Q: What does SevenNet-0 (machine-learned potential) give for Cs2SnCdI6 (space group P4/m) (+0.75% biaxial strain in the (100) plane)?
A: The total energy per atom referenced to zero strain is 0.393 meV per atom and the ⟨σ∥⟩ (tension positive) is 0.180 GPa.